CuAlSiO4 [R3c] by r²SCAN => formation enthalpy -2.5 eV atom⁻¹